Calculated properties

Within GGA-PBE, ordered K₀.₅Na₀.₅Cl [P3̄m1] (-0.75% biaxial strain in the (0001) plane) (remark: without LO-TO splitting) is found to have a maximum zone-center phonon frequency (no LO-TO splitting) of 198 cm-1.
Within rSCAN, antiperovskite Ca₃PbO (at 3 GPa) (remark: doubtful: the differences between the cells may be largely numerical noise or rounding; without LO-TO splitting) is found to have a maximum zone-center phonon frequency (no LO-TO splitting) of 328 cm-1.
Within GGA-PBEsol, VC [Fm3̄m] (on the lattice of TiC) (remark: without LO-TO splitting) is found to have a maximum zone-center phonon frequency (no LO-TO splitting) of 431 cm-1.
CsCl-type RuSi [Pm-3m] was studied in optB88-vdW (remark: without LO-TO splitting), where its maximum zone-center phonon frequency (no LO-TO splitting) equals 194 cm-1.